monoclinic Sn₆Rh₂Ni (P2₁/c) | r2SCAN | states at the Fermi level 0.36 per eV per atom
hexagonal GaCu₂Mg (P6₃/mmc) | r2SCAN | nearest neighbours (Cu–Ga) 2.48 Å | nearest neighbours (Mg–Cu) 2.64 Å